When an O atom (bonded to 2 In and 1 Ga; to 2 In, 1 Ga and 1 Zn without the defect; 3.99 Å from the defect) at interstitial H (charge -1; as a hydroxyl; nearest metals Ga at 2.4 Å, In at 2.5 Å, Zn at 2.7 Å, In at 2.9 Å and In at 3.0 Å) in low-density amorphous InGaZnO4 (4.75 g/cm³) is calculated with HSE06 on r²SCAN geometries (remark: such values missed their lab check; a learned potential made the glass; metals trap two of the electrons, and in HSE06 such forms are almost never as stable as charge +1), the C_Q (e²qQ/h) of ¹⁷O is 2.66 MHz.